Calculated properties

Calculations on Ru4CuGa5 [P4/mmm] with PET-MAD-S 1.6 (machine-learned potential) yield a formation energy of -0.32 eV per atom. Calculations on Nb4InGaC2 [P-6m2] with TM (remark: doubtful: it includes the strain energy of another functional's geometry) yield a formation energy of -0.61 eV per atom. Calculations on RuSiO4 [Cmmm] with BEEF-vdW yield a formation energy of -1.72 eV per atom. With PBEsol, we obtain for Au₉Li [Pmmm] a formation energy of -0.11 eV per atom. Calculations on Nb5RuGe2 [P-4m2] with HSE06 yield a formation energy of -0.50 eV per atom. With HSE06, we obtain for Sr₂GePtO₆ [Fm-3m] (remark: doubtful: it includes the strain energy of another functional's geometry) a formation energy of -1.87 eV per atom. Calculations on Mn₂Fe₄SiGe [P4/mmm] with SevenNet-0 (machine-learned potential) yield a formation energy of -0.29 eV per atom. Calculations on PtRhNi [P3m1] with N12 yield a formation energy of 0.06 eV per atom. With SevenNet-l3i5 (machine-learned potential), we obtain for SrPd₂In [P6₃/mmc] a formation energy of -0.65 eV per atom. Calculations on Ba₄CuAuSi₆ [Fmm2] with r2SCAN yield a formation energy of -0.58 eV per atom. Calculations on Sn₃Bi₆SbAs₂ [C2/m] with LDA (remark: doubtful: it includes the strain energy of another functional's geometry) yield a formation energy of 0.06 eV per atom. With PET-MAD-S 1.6 (machine-learned potential), we obtain for TaTiW₄ [C2/m] a formation energy of -0.11 eV per atom.